PBEsol+D3(BJ) predicts that tetragonal Mg2CdHgSe4 (I-42m) (remark: doubtful: it includes the strain energy of another functional's geometry) has an energy of formation of -0.72 eV per atom.
r²SCAN+SOC predicts that a (110) slab of orthorhombic SrPtIn4 (Cmcm) (13.2 Å thick film) has a density of states within about 0.2 eV of the Fermi level of 0.407 states/eV per atom.
HSE06 predicts that the (11-20) surface of CrIr (P-6m2) (12.0 Å film) has a density of states within about 0.2 eV of the Fermi level of 0.703 states/eV per atom.
LDA gives In substituting for W (site 1 of 2) in SnW2MoS8 (Pmm2) (1 in 4) a density of states within about 0.4 eV of the Fermi level of 0.464 states/eV per atom.
r²SCAN gives the (110) surface of UTi2O6 (C2/m) (6.8 Å film) an electron affinity of 3.86 eV.
HSE06 predicts that the (001) surface of VOF (P41212) (4.6 Å film) has a calculated band gap of 2.09 eV.
r²SCAN predicts that a (110) slab of tetragonal Pt5Pd (P4/mmm) (7.8 Å thick film) has a mean distance to the nearest neighbour of 2.722 Å, a distance between the film's outermost nuclei of 6.016 Å and a shortest distance between two atoms of 2.689 Å.
PBEsol predicts that a (10-10) slab of trigonal KRhTe2 (P-3m1) (17.7 Å thick film) has an electron affinity of 3.72 eV.
DD-RSH-CAM gives orthorhombic K2NaInSb2 (Cmce) a calculated widest gap near the Fermi level of 1.310 eV and a calculated gap between filled and empty levels of 1.310 eV.
HSE06 predicts that a neutral Si monovacancy (V_Si) (site 3 of 4) in tetragonal Si7C3 (I-4m2) (C-rich environment, 50 atoms per supercell) (remark: doubtful: it includes the strain energy of another functional's geometry) has a defect formation energy of -2.94 eV.
r²SCAN predicts that a (010) slab of orthorhombic Pb2SnS3 (Imm2) (8.8 Å thick film) has an ionization potential of 3.78 eV.
r²SCAN predicts that the (001) surface of ScTiSi (P4/nmm) (21.5 Å film) has a density of states within about 0.2 eV of the Fermi level of 0.751 states/eV per atom.
rVV10 predicts that a 2D form of rhombohedral LuHCl (R-3m) (2 monolayers) has a work function of 3.35 eV.
r²SCAN gives a (010) slab of orthorhombic Zn2SnSiN4 (Pmn2_1) (11.2 Å thick film) an electron affinity of 3.85 eV.
vdW-DF-cx predicts that a slab model of the (10-10) surface of Y3Sb2Te (t_film ≈ 11 Å, surface ∥ parent {211}_cubic, outermost Y → Lu) has a density of states within about 0.2 eV of the Fermi level of 0.624 states/eV per atom.
PBEsol gives a Cd atom occupying a Zn lattice site (Cd_Zn) (site 3 of 3) in hexagonal Zn7Al (P-6m2) (1 out of 21) a density of states within about 0.4 eV of the Fermi level of 0.224 states/eV per atom.
MS-PBEl gives monoclinic HfZrCo2Zn2 (Pm) a density of states within about 0.4 eV of the Fermi level of 0.579 states/eV per atom.
r²SCAN predicts that the (010) surface of Ge3Se2Te (P21/m) (10.1 Å film) has an electron affinity of 4.32 eV.
HISS gives a (010) slab of monoclinic Pd3AgTe (P2_1/m) (9.4 Å thick film) (remark: doubtful: it includes the strain energy of another functional's geometry) a surface energy of 0.75 J/m².
HSE06 gives a (010) slab of monoclinic Y6Bi3TeSe2 (C2/m) (12.8 Å thick film) a density of states within about 0.2 eV of the Fermi level of 0.417 states/eV per atom.
Measurements on undoped In2Ge2O7 (C2/m) find a band gap of 4.43 eV. HISS gives a Nb atom occupying an In lattice site (Nb_In) in monoclinic indium germanate (1 out of 6) (remark: doubtful: the moment doesn't fit the electron count, so bands are partly filled on this k-mesh) a calculated widest gap near the Fermi level of 3.889 eV, a calculated gap between filled and empty levels of 0.000 eV, a net spin moment of the cell of 0.750 μB and a largest spin moment on one atom of 0.544 μB.
HSE12 gives a Ni atom occupying a vanadium lattice site (Ni_V) in trirutile Ta2VO6 (1 out of 4) (remark: not the ground state) a calculated widest gap near the Fermi level of 2.082 eV, a calculated gap between filled and empty levels of 2.082 eV, a net spin moment of the cell of 11 μB and a largest spin moment on one atom of 2.369 μB.
r²SCAN+SOC gives tetragonal Pt8CuAg (P4/m) a volume of 15.1 Å³ per atom.
DSH predicts that rhombohedral LaAlB2O6 (R-3) has a calculated widest gap near the Fermi level of 9.048 eV and a calculated gap between filled and empty levels of 9.048 eV.